Simulation summary

crystal  symmetry  system  method  lattice thermal conductivity [W m⁻¹ K⁻¹]  lattice thermal conductivity without isotope scattering [W m⁻¹ K⁻¹]  lattice thermal conductivity at a grain size of 100 nm [W m⁻¹ K⁻¹]  lattice heat diffusivity [mm²/s]  CV [MJ/(m³ K)]  heat-capacity-weighted phonon–phonon linewidth in per cent of frequency
BiAs2S4  P1  at 300 K  r²SCAN+rVV10  0.60  0.60  0.50  0.39  1.55  4.4
wurtzite GaP  -  evaluated at temperature T = 600 K  r²SCAN  44  45  14  22  1.97  1.3